DFT-HSE06 gives NpSn3 (space group Pm-3m) an average DOS within approximately ±0.4 eV of the Fermi level of 0.505 states/eV per atom and a max. atomic spin moment m_s of 3.910 Bohr magnetons. Measurements on NpSn3 (Pm-3m) find an ordered moment of 0.3 μB (AuCu3 type, for Np, Mössbauer resonance).